crystal & space group & case & theory & remark & result \\
\hline
a-InGaZnO4 at a low density of 5.24 g/cm³ & - & O atom (bonded to 2 In, 1 Ga and 1 Zn at 1.93 to 2.28 Å), melt-quench model no. 4, without defects & LAK on r2SCAN geometries & such values missed their lab check; a learned potential made the glass & ¹⁷O C_Q -1.48 MHz \\
OH/NH-terminated β-Si3N4(0001) (6.0 OH/nm², 6.0 NH/nm²) & - & etch step (*N)SiF3 + HF(g) + NH3(g) → *NH + NH3(g) + SiF4(g) (HF breaking the last Si-N back bond, with NH3 as the proton's relay; once the site has reacted with 2 HF), 1.50 nm² surface cell & r2SCAN+rVV10 & the surface is metastable, as it has a lower form & post-reaction outward dipole of the simulation cell minus that of the pre-reaction surface (any gas-phase product excluded) 0.48 e Å \\
gas-phase reaction WF6 + SiCl(OSiH3)3 → WClF5 + SiF(OSiH3)3 & - & second reactant: a molecular model of a chloride; surface modeled: silica & transition-state theory with Eckart tunneling on r2SCAN-D4//ωB97X-D3(BJ) & not checked against measurements & log10 of the bimolecular rate constant in cm³/(molecule·s) at 100 °C (high-pressure limit) -33.3; log10 of the bimolecular rate constant in cm³/(molecule·s) at 200 °C (high-pressure limit) -29.7; log10 of the bimolecular rate constant in cm³/(molecule·s) at 300 °C (high-pressure limit) -27.4; log10 of the bimolecular rate constant in cm³/(molecule·s) at 400 °C (high-pressure limit) -25.7 \\
first transition state in the aqueous cleavage of the Si-N bond of SiH3-NHSiH3 (a cluster model of hydrogen-rich nitride or polysilazane) by HF2⁻ & - & 3 further explicit waters, etchant at 1 mol/L, associative path; at this point: Si-F forms and H transfer & B3LYP-D4/C-PCM & - & d(Si–N) for the bond to the leaving group 1.820 Å; imaginary frequency magnitude 471 cm⁻¹; forming Si–F bond distance 1.986 Å; ∠(incoming group···central atom–leaving group) 85 ° \\
body-centered cubic elemental lithium & - & single-crystalline, (001) top surface, in-plane current with I ⟂ [100], specularity parameter p = 0 at all surfaces & r2SCAN + a Boltzmann size-effect model & - & 295 K resistivity of a 5 nm-thick film 17.2 uOhm cm; 295 K resistivity of a 10 nm-thick film 13.3 uOhm cm; 295 K resistivity of a 20 nm-thick film 11.5 uOhm cm \\
MFM capacitor at V = 0 (film: Pca21 Hf0.5Zr0.5O2 (001), both electrodes: TaN (111) with Ta termination) & - & 4 cation planes thick, ordered alloy, rock-salt TaN strained to fit the film, abrupt single-domain model, polarization counted from cubic fluorite, planes counted from the interface that the polarization points away from & r2SCAN+rVV10 & not checked against measurements; an electrode reconstructed & PDOS of cation plane 1 at the Fermi level 0.15 per eV per cation; PDOS of cation plane 2 at the Fermi level 0.0060 per eV per cation; PDOS of cation plane 3 at the Fermi level 0.0073 per eV per cation; PDOS of cation plane 4 at the Fermi level 0.16 per eV per cation \\
amorphous SiOCN with 11% H (modelled as Si40O40N18C10H14) & - & reaction Si-O + H2O → Si-OH + H-O of one molecule with one Si-O bond, at one 1.62 Å bond picked as typical, with the attacked Si bonded to 3 O and 1 N, and the leaving O to 2 Si at an angle of 120° to the bond & transition-state theory on r2SCAN+rVV10 & not checked against measurements; the glass is a bond-switching model; the attacked bond doesn't fully break; no tunnelling or back reaction & log10(A/s⁻¹) at 900 °C (ZPE term included in A) 11.8 \\
H-terminated GaN(0001) apart from the reaction site & - & reaction NH2* + H* → NH3(g) (recombinative desorption) at two neighbouring top atoms (B-NH2 and Ga-H), θ_H = 0.75 ML, cell area 1.05 nm² & HSE06-D3(BJ)//r2SCAN+rVV10 & r2SCAN+rVV10 missed its lab check on barriers; the reference surface relaxed to a lower form & activation energy 1.47 eV; activation energy of the reverse reaction starting from the adsorbed products 0.56 eV; overall activation energy, largest rise from any state to a later one, with desorption included 2.27 eV \\
interstitial F in a stack of amorphous Al2O3 between TaN(001) electrodes with 4.8 extra O per nm² & - & 2.0 Å from the terminating plane of the electrode at interface 1, density per area 8.0×10¹³ cm⁻² & PBEsol & one site in one model & number of electrons donated to the metal gate by the defect, Bader partitioning -0.63; net Bader charge of the F atom -0.85 e \\
alpha-quartz SiO2 & P3221 & F on O's site, charge -1, atom: O with 2 Si at 1.59 to 1.74 Å, 2.4 Å from the defect & r2SCAN & - & net Bader charge on O in the ground state -1.61 e; shift in the QTAIM atomic charge of O from its value in the defect-free crystal 0.01 e \\
e + GeCl2I → Cl + GeClI+ + 2e (dissociative ionization, gas phase) & - & - & PBE0-D3(BJ)//ωB97X-D3(BJ) & not checked against measurements & 0 K thermochemical threshold energy 11.52 eV \\
interstitial H in a stack of orthorhombic Hf0.5Zr0.5O2 between W(001) electrodes with 6.0 more O per nm² & - & 0.9 Å from the terminating plane of the electrode at interface 2, density per area 7.5×10¹³ cm⁻² & HSE06 & one site in one model; not checked against measurements & E^f at E_F of the metal electrode, vs. H2 molecules -0.24 eV \\